Computed values

| crystal | space group | theory | refractive index for 589 nm light polarised normal to the c axis | refractive index n in the crystallographic c direction at λ = 589 nm |
|---|---|---|---|---|
| ZnGeF6 (zinc fluorogermanate) | P-31c | r²SCAN shifted to the HSE06 gap | 1.47 | 1.48 |
| K2Ca2(CO3)3 | R3 | r²SCAN shifted to the HSE06 gap | 1.60 | 1.62 |